{"compound": "edgarbaileyite (Hg6Si2O7)", "system": "(11-1)-oriented surface", "method": "r2SCAN", "specific surface energy [J m⁻²]": 0.44}
{"compound": "AgCuSiTe3", "space_group": "P21/m", "method": "r2SCAN+rVV10", "bulk modulus B_0 [GPa]": 56}